DFT results

InGaZnO4 in the amorphous phase, O atom (bonded to 2 In, 1 Ga and 1 Zn; 3.47 Å from the defect) at an O vacancy (charge 0; the missing O was bonded to 2 In and 1 Zn; nearest metals Zn at 1.7 Å, In at 1.8 Å, In at 2.2 Å, Zn at 2.7 Å and Zn at 3.1 Å) | DFT (r2SCAN) (remark: such values missed their lab check; a learned potential made the glass) | quadrupole coupling C_Q of ¹⁷O: -2.96 MHz | field-gradient asymmetry η: 0.37